Computed values

## HfO2, polar orthorhombic phase (Pca21), (101) film biaxially strained by -2%, P reversal in 32 f.u., lowest path found, path unconstrained
LDA results
remark: not checked against measurements; the saddle is unconfirmed; its saddle is one of uniform reversal
switching barrier: 52.1 meV per formula unit

## Ru(tmm)(CO)3 adsorbed on Ru(0001) precovered with 5.0 O per nm², 1.59 nm² cell, tmm: trimethylenemethane
optB88-vdW//rev-vdW-DF2 results
remark: the same calculation in rev-vdW-DF2 missed its lab check on clean surfaces
adsorption energy (negative if bound): -2.38 eV

## amorphous InGaZnO4 with a low mass density of 5.24 g cm⁻³, Ga atom (bonded to 5 O; 3.93 Å from the defect) at an O vacancy holding one H (charge +1; as H on metal; the missing O was bonded to 1 In, 1 Ga and 1 Zn; nearest metals In at 2.1 Å, Zn at 2.4 Å, Ga at 3.3 Å, In at 3.5 Å and Zn at 3.7 Å)
r²SCAN results
remark: such values missed their lab check; a learned potential made the glass; includes a lasting rearrangement of the glass
quadrupole coupling C_Q of ⁷¹Ga: 17.5 MHz
field-gradient asymmetry η: 0.60

## amorphous Al2O3 with 7.2 OH per 100 Å² of surface, MoOCl4 adsorbed on a full inhibitor layer of acetic acid (bound by AcOH + OH* → C2H3O2* + H2O; 5.4 per nm²), less one molecule per cell,, surface cell area 1.11 nm²
r²SCAN+rVV10 results
remark: one patch of a glass that a learned potential made; the reference layer relaxed to a lower form; the slab has a lower form
shortest distance from the molecule's Mo to an inhibitor's O: 2.25 Å
height of the precursor's Mo above the undisturbed layer's top heavy atom: 0.0 Å
net Bader charge of the adsorbed molecule: -0.07 e

## amorphous SiO2, one Cl2 molecule, at one cell's lowest site, centred 3.02 Å from the nearest atom of the undisturbed glass, closest contact Cl to O 2.52 Å, at rest
r²SCAN+rVV10 results
remark: a learned potential made the glass
harmonic wavenumber of the guest with the glass held still (highest mode): 540 cm-1
harmonic wavenumber of the guest with the glass held still (2nd highest mode): 150 cm-1
harmonic wavenumber of the guest with the glass held still (3rd highest mode): 120 cm-1
harmonic wavenumber of the guest with the glass held still (4th highest mode): 110 cm-1
harmonic wavenumber of the guest with the glass held still (5th highest mode): 100 cm-1
harmonic wavenumber of the guest with the glass held still (6th highest mode): 80 cm-1

## OH occupying one Se site in an unsupported 1T-phase ZrSe2 monolayer
r²SCAN+rVV10 results
remark: depends on the cell's size; a lower bound, as the guest's own compounds aren't counted; not checked against measurements
formation energy when neutral (Zr-rich, with O from O2 gas and H from H2 gas): -4.33 eV
formation energy when neutral (Se-rich, with O from O2 gas and H from H2 gas): -2.09 eV

## N-for-O substitution with extra H near the interface of a-SiO2 capping a-InGaZnO4 (model 2), at a depth of 1.5 Å in amorphous InGaZnO4 from interface 1
HSE06 results
remark: one site in one model; a metastable level; the glass itself may hold the carrier; the passivant doesn't stay bonded at the defect; includes a wider rearrangement of the stack; an unsure charge correction; its depth differs with its charge; this method missed its lab check
transition level above valence band of amorphous InGaZnO4 (+3/+2): 1.98 eV
transition level above valence band of amorphous InGaZnO4 (+2/+1): 1.95 eV

## aqueous conversion of [Cu(C2H4N4)(OH)(H2O)3]⁺ (square pyramidal, doublet, ligand bound by 1 ring N, protonated at ring N) to [Cu(C2H3N4)(H2O)4]⁺ (square pyramidal, doublet, ligand bound by 1 ring N), balanced by liquid water; ligand, in any protonation state: 3-amino-1,2,4-triazole
ωB97M-V/SMD//B3LYP-D4 with no outer waters results
remark: not checked against measurements
standard Gibbs energy change at 25 °C: 7.6 kJ/mol

## gas-phase reaction InH2(OEt) → InH2(OH) + C2H4
transition-state theory on r²SCAN-D4//PBE0-D3(BJ) results
remark: not checked against measurements
log10 of the high-pressure rate constant in s⁻¹ (200 °C): -13.0
log10 of the high-pressure rate constant in s⁻¹ (300 °C): -8.4
log10 of the high-pressure rate constant in s⁻¹ (400 °C): -5.1

## bare molybdenum(110), reaction MoO2Cl2 → MoO2Cl* + Cl* at a full inhibitor layer of butylphosphonic acid (bound by BuPO3H2 → PC4H10O3* + ½ H2; 5.9 per nm²), less one molecule per cell,, supercell area 1.54 nm², p_gas = 10 Pa
transition-state theory on r²SCAN+rVV10 results
remark: not checked against measurements; from a constrained structure, not a true saddle; other bonds change too; the reference layer relaxed to a lower form; the top may be a constrained point on the way into the layer; with estimated vibrations
log10 of the reverse rate constant in s⁻¹ (400 °C): -1.3

## clean Si(001)-2×1, with one P atom just under the site, reaction AsH3(g) → AsH2* + H* (dissociative adsorption) at the two atoms of one dimer (bare Si and bare Si), 2.36 nm² cell
transition-state theory on RPBE//r²SCAN+rVV10 results
remark: r2SCAN+rVV10 missed its lab check on barriers; a lower path may exist
log10 of the rate of crossing the barrier in s⁻¹ (from the gas at 1 Torr, per free site, 400 °C): 0.5
log10 of the rate of crossing the barrier in s⁻¹ (from the gas at 1 Torr, per free site, 600 °C): 0.9
log10 of the rate of crossing the barrier in s⁻¹ (from the gas at 1 Torr, per free site, 800 °C): 1.2
log10 of the rate of crossing the barrier in s⁻¹ (from the gas at 1 Torr, per free site, 1000 °C): 1.5

## porous organosilicate glass (SiCOH) with two methyl groups to three Si (modelled as Si27C18O45H54), one Ar atom, at one cell's bottleneck, centred 2.94 Å from the nearest atom of the undisturbed glass, closest contact Ar to H 2.98 Å
PBE0-D3(BJ) on r²SCAN+rVV10 geometries results
remark: not checked against measurements; the glass is a bond-switching model
barrier to permeation (highest point of the easiest path through the glass, relative to the free gas): -0.13 eV
barrier to diffusion (highest point of the easiest path through the glass, relative to the lowest site): 0.06 eV

## 4H-SiC, Cr at the Si position, Si_k site, net magnetic moment 2 μB when the charge is 0 and 3 μB when it is -1
HSE06 + one-dimensional multiphonon theory results
remark: from an extrapolated curve; such values missed their lab check badly, and real capture can be far faster
direct multiphonon capture cross-section at 300 K (electron capture at charge 0): 6.7e-16 cm²
direct multiphonon capture cross-section at 150 K (electron capture at charge 0): 8.5e-16 cm²
direct multiphonon capture cross-section at 450 K (electron capture at charge 0): 6.5e-16 cm²
direct multiphonon capture coefficient at 300 K (electron capture at charge 0): 1.3e-08 cm³/s
activation energy of the capture cross-section near 300 K (electron capture at charge 0): 0.00 eV

## MoCl4(ads) → MoCl3(ads) + Cl(ads) on Si-terminated tetragonal MoSi2(112)
rev-vdW-DF2 results
remark: this method missed its lab check; the barrier may be too low, as DFT didn't follow the whole path; it probably has a faster way to split
activation barrier from the adsorbed reactant: 0.05 eV
energy of the transition state relative to the gas-phase reactant: -2.65 eV

## gaseous AlClBr, name: bromochloroaluminium
r²SCAN-D4//ωB97X-D3(BJ) results
remark: not checked against measurements
vertical ionization energy: 8.74 eV
vertical electron affinity: 1.65 eV
adiabatic electron affinity: 2.17 eV
anion vertical detachment energy: 2.67 eV

## gas-phase dissociative electron attachment e⁻ + NHSiMe3 → (CH3)2SiNH + CH3⁻, parent molecule: trimethylsilylaminyl radical
PBE0-D3(BJ)//ωB97X-D3(BJ) results
remark: not checked against measurements
thermochemical threshold energy at 0 K: 1.95 eV

## the reaction HCl* → Cl* + H* on Ir(111) precovered with 6.8 Cl per nm², 1.03 nm² cell
harmonic transition-state theory on optB88-vdW//rev-vdW-DF2 results
remark: the same calculation in rev-vdW-DF2 missed its lab check on clean surfaces' barriers; any barrier to entering the layer is left out
log10 of the reaction probability per collision from the gas (300 °C, if the layer doesn't block it): -0.2

## Al(CH3CH(CH2)CH3)2(acac) adsorbed on Al-terminated θ-CuAl2(001), acac: acetylacetonate
r²SCAN+rVV10//rev-vdW-DF2 results
remark: the same calculation in rev-vdW-DF2 missed its lab check
adsorption energy (negative if bound): -2.04 eV
formation energy (against Al(s), CH4(g), H2O(g) and H2(g)): 7.73 eV

## diamond cubic Si, Y at a substitutional site, charge 0, spin 1/2, about C1 symmetry, nucleus: Si with 3 Si at 2.30 to 2.34 Å and 1 Y at 2.70 Å, 5.12 Å from the atom with the most spin
HSE06 results
remark: sensitive to the k-mesh; the isotropic part lacks core polarization
principal ²⁹Si hyperfine value (smallest in size): -10.0 MHz
principal ²⁹Si hyperfine value (middle in size): -10.2 MHz
principal ²⁹Si hyperfine value (largest in size): -39.2 MHz

## Al (space group Fm-3m), Ti at a substitutional site
r²SCAN results
remark: the same calculation in PBEsol missed its lab check
relaxation volume: 0.6 Å³
slope of the formation energy with tensile biaxial strain in the (111) plane: -4 meV/%
slope of the formation energy with tensile strain under uniaxial stress along [100]: -1 meV/%

## the reaction SiI2N(C(CH3)(NCH3))(CH3)* → SiIN(C(CH3)(NCH3))(CH3)* + I* on Ni/Si-terminated NiSi(111)
harmonic transition-state theory on RPBE//rev-vdW-DF2 results
log10 of the forward rate constant in s⁻¹ (200 °C): 11.1
log10 of the forward rate constant in s⁻¹ (300 °C): 11.3
log10 of the forward rate constant in s⁻¹ (400 °C): 11.5
log10 of the backward rate constant in s⁻¹ (300 °C, per site at unit coverages): 3.1

## amorphous In-Ga-Zn oxide (In:Ga:Zn = 3:1:2), O atom (bonded to 2 In and 1 Ga; 3.67 Å from the defect) at interstitial H (charge +1; as a hydroxyl; nearest metals Zn at 2.3 Å, Zn at 2.3 Å, Zn at 2.5 Å, In at 2.6 Å and In at 2.7 Å)
r²SCAN results
remark: such values missed their lab check; a learned potential made the glass
quadrupole coupling C_Q of ¹⁷O: -3.38 MHz
field-gradient asymmetry η: 0.84

## gaseous SiHCl2Br, name: bromodichlorosilane
binary-encounter-Bethe (BEB) theory on Hartree-Fock orbitals with an ωB97M-V threshold results
remark: not checked against measurements
total electron-impact ionization cross section at 100 eV: 12.0 Å²
total electron-impact ionization cross section at 200 eV: 9.19 Å²
total electron-impact ionization cross section at 500 eV: 5.21 Å²
total electron-impact ionization cross section at 1000 eV: 3.11 Å²

## wurtzite AlN (space group P63mc), vacancy of N next to interstitial H, charge +1, spin 1/2, about C1 symmetry, nucleus: Al with 3 N at 1.85 to 1.89 Å, 3.17 Å from the atom with the most spin
r²SCAN on HSE06 geometries results
remark: this charge is never the stable one; the isotropic part lacks core polarization
isotropic ²⁷Al hyperfine coupling a: 233 MHz
axial ²⁷Al hyperfine coupling b (A∥ = a + 2b): 20.7 MHz

## amorphous phase of In-Ga-Zn-O with 1:3:2 cation stoichiometry, O atom (bonded to 1 In and 2 Ga; 2.53 Å from the defect) at interstitial H (charge +1; as a hydroxyl; nearest metals Zn at 2.4 Å, Ga at 2.4 Å, In at 2.7 Å, Zn at 3.1 Å and In at 3.1 Å)
LAK on r²SCAN geometries results
remark: such values missed their lab check; a learned potential made the glass
quadrupole coupling C_Q of ¹⁷O: 4.16 MHz

## Hf0.5Zr0.5O2, polar orthorhombic phase (Pca21), Hf16Zr16O64 SQS (one configuration), (001) film strained biaxially by -3%, collective polarization reversal, anions crossing the cation planes, Pbcm-mediated
r²SCAN results
remark: the same calculation in r2SCAN+rVV10 missed its lab check; real films switch at far lower fields
intrinsic coercive field from the path's steepest slope (forward): 19.1 MV/cm
intrinsic coercive field from the path's steepest slope (backward): 19.1 MV/cm